Simulation summary

When paracelsian-type SrGa2Si2O8 is calculated with r²SCAN, the net magnetization is 0.00 μB/atom.
We ran r²SCAN+rVV10 on CdZn2Be2Te5 (I-42d) and found that its net magnetization is 0.00 μB/atom.
We ran r²SCAN on KMnAs (P4/nmm) and found that its net magnetization is 0.00 μB/atom.
We ran r²SCAN on NbV6W2 (P-3m1) and found that its net magnetization is 0.00 μB/atom.
We ran r²SCAN on FePd6Pt (Fm-3m) and found that its net magnetization is 0.74 μB/atom.
When infinite-layer CaCuO2 is calculated with r²SCAN+U, the net magnetization is 0.00 μB/atom.
When Gd2SnO4 (C2/c) is calculated with r²SCAN+rVV10 (remark: the magnetic order is undecided), the net magnetization is 0.00 μB/atom.
When CoInIrS4 (P21/m) is calculated with r²SCAN+rVV10, the net magnetization is 0.00 μB/atom.
When K3Li2Ti2F11 (P4mm) is calculated with r²SCAN+U (remark: the magnetic order is undecided), the net magnetization is 0.03 μB/atom.
When Sr2RhSe3F (Pca21) is calculated with r²SCAN, the net magnetization is 0.00 μB/atom.
We ran r²SCAN on Zn3Ge3N4 (P2) and found that its net magnetization is 0.00 μB/atom.
We ran r²SCAN on YMgAuO3 (P21/c) and found that its net magnetization is 0.00 μB/atom.
When GeO2 (C2/m) is calculated with r²SCAN, the net magnetization is 0.00 μB/atom.
When MnFeRuO6 (P312) is calculated with r²SCAN+U, the net magnetization is 0.11 μB/atom.
We ran r²SCAN+rVV10 on HfIrSiTe6 (P21/m) and found that its net magnetization is 0.00 μB/atom.
We ran r²SCAN on BaYZrPdAu (P4/nmm) and found that its net magnetization is 0.00 μB/atom.
When AcScHfO5 (Fdd2) is calculated with r²SCAN, the net magnetization is 0.00 μB/atom.
When NiFeAl2S5 (C2/m) is calculated with r²SCAN+rVV10 (remark: the magnetic order is undecided), the net magnetization is 0.34 μB/atom.
When BaNi(SeO3)2 (R-3) is calculated with r²SCAN+U, the net magnetization is 0.00 μB/atom.
When BaAl2Ge (Cmcm) is calculated with r²SCAN, the net magnetization is 0.00 μB/atom.
When ReFeNi2 (C2/m) is calculated with r²SCAN (remark: the magnetic order is undecided), the net magnetization is 1.04 μB/atom.
When CsAu (I41/acd) is calculated with r²SCAN, the net magnetization is 0.00 μB/atom.
When Ti2Nb7WTe4Se12 (P-6m2) is calculated with r²SCAN, the net magnetization is 0.00 μB/atom.
When K8Sr2W4ReO20(AsO4) (P1) is calculated with HSE06, the net magnetization is 0.00 μB/atom.